{"compound": "amorphous In-Ga-Zn oxide (In:Ga:Zn = 1:3:2)", "system": "Ga atom (neighbours O at 1.84, 1.84 and 1.87 Å; nearest metal Zn at 2.79 Å; 1.93 Å from the defect) with the most spin in its sphere at an O vacancy with one H 3.9 Å away (charge 0; as H on metal; the missing O was bonded to 2 Ga and 1 Zn; the metals nearest to the vacant site are Zn at 1.4 Å, Ga at 1.9 Å, Ga at 2.3 Å, Zn at 3.1 Å and Zn at 3.7 Å)", "method": "r²SCAN", "remark": "not checked against measurements; a learned potential made the glass; this method's Ga and In couplings were 30 to 70% too small in two measured radicals; the isotropic part lacks core polarization; this form is never the stable one in HSE06", "isotropic average Tr(A)/3 of the ⁶⁹Ga hyperfine tensor [MHz]": 1335, "smallest-magnitude principal component of the ⁶⁹Ga HFC tensor [MHz]": 1263, "⁶⁹Ga hyperfine coupling Ayy (intermediate-magnitude principal value) [MHz]": 1266, "⁶⁹Ga hyperfine tensor eigenvalue of greatest magnitude [MHz]": 1475}
{"compound": "Ga2O3 in the amorphous state", "system": "Ga atom (neighbours O at 1.85, 1.85 and 1.89 Å; nearest metal Ga at 2.82 Å; 1.41 Å from the defect) with the most spin in its sphere at an O vacancy with one H 2.9 Å away (charge 0; as H on metal; the missing O was bonded to 3 Ga; the metals nearest to the vacant site are Ga at 1.4 Å, Ga at 1.8 Å, Ga at 2.6 Å, Ga at 3.4 Å and Ga at 3.5 Å)", "method": "LAK on r2SCAN geometries", "remark": "not checked against measurements; a learned potential made the glass; the isotropic part lacks core polarization; this form is never the stable one in HSE06", "isotropic average Tr(A)/3 of the ⁶⁹Ga hyperfine tensor [MHz]": 2206, "smallest-magnitude principal component of the ⁶⁹Ga HFC tensor [MHz]": 2131, "⁶⁹Ga hyperfine coupling Ayy (intermediate-magnitude principal value) [MHz]": 2137, "⁶⁹Ga hyperfine tensor eigenvalue of greatest magnitude [MHz]": 2351}
{"compound": "reduced-density amorphous InGaZnO4 (ρ = 4.75 g cm⁻³)", "system": "Ga atom (neighbours O at 1.79, 1.83, 1.89 and 1.94 Å; nearest metal Zn at 2.89 Å; 6.19 Å from the defect) at an O vacancy holding one H (charge 0; as H on metal; the missing O was bonded to 1 Ga and 2 Zn; nearest metals Ga at 1.7 Å, Zn at 2.8 Å, Zn at 2.8 Å, In at 3.0 Å and In at 3.6 Å)", "method": "HSE06 on r2SCAN geometries", "remark": "not checked against measurements; a learned potential made the glass; this method's Ga and In couplings were 30 to 70% too small in two measured radicals; the isotropic part lacks core polarization; this form is never the stable one in HSE06", "isotropic average Tr(A)/3 of the ⁶⁹Ga hyperfine tensor [MHz]": 82.1, "smallest-magnitude principal component of the ⁶⁹Ga HFC tensor [MHz]": 78.9, "⁶⁹Ga hyperfine coupling Ayy (intermediate-magnitude principal value) [MHz]": 79.7, "⁶⁹Ga hyperfine tensor eigenvalue of greatest magnitude [MHz]": 87.5}
{"compound": "amorphous oxide with a metal composition of In:Ga:Zn = 2:3:1", "system": "Ga atom (neighbours O at 1.80, 1.89 and 1.89 Å; nearest metal In at 2.85 Å; 2.37 Å from the defect) with the most spin in its sphere at an O vacancy holding one H (charge 0; as H on metal; the missing O was bonded to 2 In, 1 Ga and 1 Zn; nearest metals In at 2.0 Å, Zn at 2.2 Å, Ga at 2.4 Å, In at 2.9 Å and Ga at 3.5 Å)", "method": "LAK on r2SCAN geometries", "remark": "not checked against measurements; a learned potential made the glass; it may ionize in a larger cell; the isotropic part lacks core polarization; this form is never the stable one in HSE06", "isotropic average Tr(A)/3 of the ⁶⁹Ga hyperfine tensor [MHz]": 1624, "smallest-magnitude principal component of the ⁶⁹Ga HFC tensor [MHz]": 1548, "⁶⁹Ga hyperfine coupling Ayy (intermediate-magnitude principal value) [MHz]": 1551, "⁶⁹Ga hyperfine tensor eigenvalue of greatest magnitude [MHz]": 1774}
{"compound": "amorphous oxide with a metal composition of In:Ga:Zn = 1:4:1", "system": "Ga atom (neighbours O at 1.82, 1.84, 1.84 and 1.84 Å; nearest metal In at 2.97 Å; 4.52 Å from the defect) at an O vacancy (charge +1; the missing O was bonded to 2 Ga and 1 Zn; nearest metals Ga at 1.7 Å, Zn at 1.7 Å, Ga at 2.9 Å, Ga at 3.1 Å and Ga at 3.3 Å)", "method": "HSE06 on r2SCAN geometries", "remark": "not checked against measurements; a learned potential made the glass; this method's Ga and In couplings were 30 to 70% too small in two measured radicals; the isotropic part lacks core polarization; this form is never the stable one in HSE06", "isotropic average Tr(A)/3 of the ⁶⁹Ga hyperfine tensor [MHz]": 59.9, "smallest-magnitude principal component of the ⁶⁹Ga HFC tensor [MHz]": 57.6, "⁶⁹Ga hyperfine coupling Ayy (intermediate-magnitude principal value) [MHz]": 58.0, "⁶⁹Ga hyperfine tensor eigenvalue of greatest magnitude [MHz]": 64.3}
{"compound": "In-Ga-O in the amorphous phase (In:Ga at. ratio 1:5)", "system": "Ga atom (neighbours O at 1.84, 1.85, 1.87 and 1.87 Å; nearest metal Ga at 3.04 Å; 4.63 Å from the defect) at an O vacancy (charge +1; the missing O was bonded to 1 In and 2 Ga; nearest metals In at 2.1 Å, Ga at 2.2 Å, Ga at 2.4 Å, Ga at 2.8 Å and Ga at 2.8 Å)", "method": "HSE06 on r2SCAN geometries", "remark": "not checked against measurements; a learned potential made the glass; this method's Ga and In couplings were 30 to 70% too small in two measured radicals; the isotropic part lacks core polarization; this form is never the stable one in HSE06", "isotropic average Tr(A)/3 of the ⁶⁹Ga hyperfine tensor [MHz]": 93.0, "smallest-magnitude principal component of the ⁶⁹Ga HFC tensor [MHz]": 89.0, "⁶⁹Ga hyperfine coupling Ayy (intermediate-magnitude principal value) [MHz]": 89.0, "⁶⁹Ga hyperfine tensor eigenvalue of greatest magnitude [MHz]": 100}
{"compound": "Ga-Zn-O in the amorphous phase (Ga:Zn at. ratio 5:1)", "system": "Ga atom (neighbours O at 1.79, 1.83, 1.87 and 1.89 Å; nearest metal Ga at 3.05 Å; 4.66 Å from the defect) at an O vacancy holding one H (charge 0; as H on metal; the missing O was bonded to 3 Ga; nearest metals Ga at 1.6 Å, Ga at 1.7 Å, Ga at 2.3 Å, Ga at 3.3 Å and Ga at 3.4 Å)", "method": "LAK on r2SCAN geometries", "remark": "not checked against measurements; a learned potential made the glass; the isotropic part lacks core polarization; this form is never the stable one in HSE06", "isotropic average Tr(A)/3 of the ⁶⁹Ga hyperfine tensor [MHz]": 44.9, "smallest-magnitude principal component of the ⁶⁹Ga HFC tensor [MHz]": 42.8, "⁶⁹Ga hyperfine coupling Ayy (intermediate-magnitude principal value) [MHz]": 43.0, "⁶⁹Ga hyperfine tensor eigenvalue of greatest magnitude [MHz]": 49.0}
{"compound": "amorphous In-Ga-Zn oxide (In:Ga:Zn = 1:1:2)", "system": "Ga atom (neighbours O at 1.77, 1.82 and 1.92 Å; nearest metal In at 2.65 Å; 3.15 Å from the defect) with the most spin in its sphere at an O vacancy holding one H (charge 0; as H on metal; the missing O was bonded to 1 In and 2 Zn; nearest metals Zn at 1.7 Å, Zn at 2.0 Å, In at 2.3 Å, Zn at 3.0 Å and Zn at 3.1 Å)", "method": "r²SCAN", "remark": "not checked against measurements; a learned potential made the glass; this method's Ga and In couplings were 30 to 70% too small in two measured radicals; the isotropic part lacks core polarization; this form is never the stable one in HSE06", "isotropic average Tr(A)/3 of the ⁶⁹Ga hyperfine tensor [MHz]": 1196, "smallest-magnitude principal component of the ⁶⁹Ga HFC tensor [MHz]": 1125, "⁶⁹Ga hyperfine coupling Ayy (intermediate-magnitude principal value) [MHz]": 1131, "⁶⁹Ga hyperfine tensor eigenvalue of greatest magnitude [MHz]": 1332}
{"compound": "amorphous oxide with a metal composition of In:Ga:Zn = 1:3:6", "system": "Ga atom (neighbours O at 1.86, 1.87 and 1.91 Å; nearest metal Zn at 3.03 Å; 2.13 Å from the defect) with the most spin in its sphere at an O vacancy holding one H (charge 0; as H on metal; the missing O was bonded to 1 In, 1 Ga and 1 Zn; nearest metals Ga at 2.1 Å, Zn at 2.2 Å, In at 2.2 Å, Zn at 3.3 Å and Zn at 3.5 Å)", "method": "HSE06 on r2SCAN geometries", "remark": "not checked against measurements; a learned potential made the glass; it may ionize in a larger cell; this method's Ga and In couplings were 30 to 70% too small in two measured radicals; the isotropic part lacks core polarization; this form is never the stable one in HSE06", "isotropic average Tr(A)/3 of the ⁶⁹Ga hyperfine tensor [MHz]": 3925, "smallest-magnitude principal component of the ⁶⁹Ga HFC tensor [MHz]": 3842, "⁶⁹Ga hyperfine coupling Ayy (intermediate-magnitude principal value) [MHz]": 3844, "⁶⁹Ga hyperfine tensor eigenvalue of greatest magnitude [MHz]": 4090}
{"compound": "Ga-Zn-O in the amorphous phase (Ga:Zn at. ratio 2:1)", "system": "Ga atom (neighbours O at 1.85 and 1.92 Å; H at 1.69 Å; nearest metal Zn at 3.21 Å; 1.69 Å from the defect) with the most spin in its sphere at an O vacancy holding one H (charge 0; as H on metal; the missing O was bonded to 2 Ga and 1 Zn; nearest metals Zn at 1.7 Å, Ga at 2.1 Å, Ga at 2.5 Å, Ga at 3.0 Å and Ga at 3.2 Å)", "method": "LAK on r2SCAN geometries", "remark": "not checked against measurements; a learned potential made the glass; it may ionize in a larger cell; the isotropic part lacks core polarization; this form is never the stable one in HSE06", "isotropic average Tr(A)/3 of the ⁶⁹Ga hyperfine tensor [MHz]": 3086, "smallest-magnitude principal component of the ⁶⁹Ga HFC tensor [MHz]": 3013, "⁶⁹Ga hyperfine coupling Ayy (intermediate-magnitude principal value) [MHz]": 3017, "⁶⁹Ga hyperfine tensor eigenvalue of greatest magnitude [MHz]": 3227}